First-principles data

[LAK on r2SCAN geometries] amorphous 2:3:1 indium-gallium-zinc oxide, O atom (bonded to 2 In, 1 Ga and 1 Zn; to 2 In and 1 Ga without the defect; 3.91 Å from the defect) at interstitial H (charge -1; as a hydroxyl; nearest metals Zn at 2.4 Å, Ga at 2.6 Å, In at 2.7 Å, In at 2.8 Å and Ga at 3.0 Å) (remark: such values missed their lab check; a learned potential made the glass; it may ionize in a larger cell; metals trap two of the electrons, and in HSE06 such forms are almost never as stable as charge +1): oxygen-17 quadrupolar coupling C_Q = -3.05 MHz
[LAK on r2SCAN geometries] amorphous In-Zn-O with In:Zn = 5:1, In atom (bonded to 5 O; to 6 O without the defect; 2.45 Å from the defect) at an O vacancy (charge +2; the missing O was bonded to 2 In and 1 Zn; nearest metals Zn at 2.3 Å, In at 2.3 Å, In at 2.5 Å, Zn at 3.0 Å and Zn at 3.1 Å) (remark: such values missed their lab check, which had only other elements; a learned potential made the glass; the sign means little, as η is near 1): ¹¹⁵In quadrupole coupling C_Q (eQV_zz/h) = -255 MHz
[rev-vdW-DF2] amorphous InGaZnO4 with a surface OH density of 6.9 nm⁻², band of the Al-O stretch of O bonded to Al, Ga and Zn (mixed with the skeletal bend at Ga bonded to five O; one mode per cell) at the reacting site before the step O-AlMe(OiPr)* + H2O → O-Al(OH)(OiPr)* + CH4 (earlier: AlMe2(OiPr) monomer binds at O-H and loses Me as CH4), 1.2 nm² cell (remark: such values missed their lab check in r2SCAN+rVV10; one small patch, and a learned potential made the glass): band position (harmonic approximation) = 821 1/cm
[ωB97M-V//r2SCAN+rVV10] fluorinated m-ZrO2(-111) with 18.0 F/nm², ligand transfer F* + NbCl5 → Cl* + NbFCl4, which hands Cl to a top Zr atom (originally bonded to 5 F and 3 O), 1.33 nm² cell (remark: not checked against measurements; other bonds change too; the product has a lower form; the starting site has a lower form; the surface is metastable, as it has a lower form): ΔEr from isolated reactants to desorbed products = 0.90 eV, product desorption energy = 1.35 eV
[r2SCAN+rVV10] monoclinic P21/c HfO2 co-doped with Al (12.5%) and Mo (6.25%) on the cation sublattice, stress-free, one quasi-random Hf26Al4Mo2O64 cell: ECN of O = 3.1, mean bond length at O sites = 2.065 Å
[harmonic transition-state theory on optB88-vdW//rev-vdW-DF2] reaction HF* → F* + H* on Ru/Si-terminated CsCl-type RuSi(110) precovered with 10.3 F per nm², 0.97 nm² cell (remark: the same calculation in rev-vdW-DF2 missed its lab check on clean surfaces' barriers; the surface itself rearranges; the layer rearranges into a lower form than its reference; the layer has a lower arrangement that the search missed; the barrier may be too high, as the path starts above the reactants' lowest state; counts from the reactant's rearranged layer; the top may be too high, as its layer is in a higher form than the reactant's; the search may have missed a lower arrangement of the layer; may include a further rebuilding of the surface; the layer is metastable; a lower path, on which other bonds change too, may exist): log10 k_fwd (s⁻¹) at 200 °C = -3.0, log10 k_fwd (s⁻¹) at 300 °C = -0.3, log10 k_fwd (s⁻¹) at 400 °C = 1.7
[DFT (r2SCAN)] amorphous In-Zn oxide (In:Zn = 1:5), O atom (bonded to 1 In and 3 Zn; 3.21 Å from the defect) at interstitial H (charge +1; as a hydroxyl; nearest metals Zn at 2.4 Å, Zn at 2.6 Å, Zn at 2.6 Å, Zn at 2.8 Å and Zn at 2.9 Å) (remark: such values missed their lab check; a learned potential made the glass; includes a lasting rearrangement of the glass): oxygen-17 quadrupolar coupling C_Q = -2.15 MHz, asymmetry ηQ of the quadrupole coupling tensor = 0.47
[DD-PBE0] Cl_i in a-Ga-Zn-O (Ga:Zn = 1:2) (remark: a learned potential made the glass; not checked against measurements; a lower hop is often missed; one hop doesn't show how mobile it is): standard deviation over sites of the lowest single-hop barrier for Cl migration, charge -1 = 0.39 eV
[r2SCAN with HSE06 band edges] ferroelectric lithium niobate, Li-site Pb: 0–0 transition energy for electron capture starting from charge state +2 = 2.64 eV, Franck–Condon relaxation energy on electron trapping by the +2 charge state = 0.90 eV, ⟨ħω⟩ (e⁻ capture, initial q = +2) = 65 meV, lower bound on the HR factor for electron capture at charge +2 = 13.9, classical barrier height Eb for radiationless electron capture at defect charge +2 = 0.84 eV, free-to-bound emission linewidth at room temperature (electron capture in charge state +2) = 0.62 eV
[r2SCAN+rVV10 on rev-vdW-DF2 geometries] bare GaN(10-10), ordered monolayer of the alcohol C10H5F17O (R-OH → RO* + H*, R = 1H,1H,2H,2H-perfluorodecyl, H* on a surface anion) (remark: this kind of calculation missed its lab check): packing density with the lowest energy per molecule among 2.03, 2.43 and 3.04 = 2.03 molecules/nm²
[DD-PBE0 on HSE06 geometries] sapphire (aluminum oxide), Al-site C complexed with Al-site Zn, charge -1, spin 1/2, about C1 symmetry: spin population summed over all Al atoms = 0.05 electrons, spin population summed over all C atoms = 0.68 electrons, spin population summed over all O atoms = 0.27 electrons, spin population summed over all Zn atoms = 0.00 electrons
[r2SCAN+rVV10] polar Pca2₁ Hf0.5Zr0.5O2 with anion-site N at 3.12% and charge-compensating O vacancies at 1.56% of the O sites, (111) film at -2% biaxial strain, one quasi-random Hf16Zr16O61N2 cell, single domain, axis 1 the long one and 3 along the polarization as counted from fluorite: clamped-ion piezoelectric stress constant e33 = 0.61 C m⁻², internal-strain part of the piezoelectric stress constant e33 = -2.12 C m⁻², C33 at fixed internal atomic coordinates = 463 GPa